DFT results

1. substitutional N at the O site in amorphous InGaZnO4, O site originally coordinated by two Ga at 1.89 and 1.89 Å and one In at 2.20 Å: DFT-r2SCAN (remark: a learned potential made the glass; not checked against measurements, and a related check on crystals missed; a single hole may be bound too weakly; one site in one model) effective correlation energy U 0.20 eV